With HSE06 ΔSCF on r²SCAN+rVV10 geometries, we obtain for a Si atom (in C6H16NSi; bonded to 2 H and N, and to Si of the surface) of reacted SiH3(NiPr2) (split into C6H16NSi (on Si) and H (on Si)) on Si(100)-p(2×2) (clean, buckled dimers) (θ = 0.85 nm⁻²) (remark: its lab check passed, but had no case like this; other products may be lower) a core-level Si 2p3/2 binding energy (from the vacuum level of the adsorbate-free surface, calibrated to one measured line) of 106.13 eV and a core-level Si 2p3/2 binding-energy shift (relative to the substrate's own line) of 1.84 eV.
With HSE06 ΔSCF on r²SCAN+rVV10 geometries, we obtain for a surface Si atom (bonded to H and 3 O; 1.3 Å below the adsorbate-free surface's top heavy atom) beside reacted SiHCl3 (split into Cl3Si (on O) and H (on Si)) on dried amorphous SiO2 surface with strained, exposed Si and a free OH density of 1.4 nm⁻² (θ = 0.69 nm⁻²) (remark: its lab check passed, but had no case like this; one small patch, and a learned potential made the glass; the surface is metastable, as it has a lower form; other products may be lower) a core-level Si 2p3/2 binding energy (from the vacuum level of the adsorbate-free surface, calibrated to one measured line) of 108.36 eV and a core-level Si 2p3/2 binding-energy shift (relative to the substrate's own line) of -0.49 eV.